DFT results

crystal	system	method	remark	mass-weighted distortion ΔQ (+1/0) [amu^½ Å]
interstitial hydrogen close to the interface between Al2O3 and Al0.25Ga0.75N(0001)	z = 4.6 Å into the a-Al2O3 from interface 2, Al0.25Ga0.75N N face (000-1) against amorphous Al2O3, coordination 1 O (q = +1) and 1 Al (q = -1)	HSE06	one site in one model; one charge is only metastable; its depth differs with its charge; this method missed its lab check; includes rebonding	3.9